r2SCAN predicts that potassium diffusion by exchange with a vacancy in Ni3Si (space group Pm-3m, cubic) (on the Ni sublattice, in a pair with one Ni vacancy) (remark: this method missed its lab check) has an activation energy of diffusion at a fixed vacancy concentration of 0.51 eV.

optB86b-vdW on r²SCAN geometries gives potassium diffusion by exchange with a vacancy in TaN (space group P-6m2, hexagonal) (on the Ta sublattice, in a pair with one Ta vacancy) (remark: the same calculation in r2SCAN missed its lab check; a structure wasn't relaxed in its final electronic state) an activation energy of diffusion at a fixed vacancy concentration of 2.73 eV.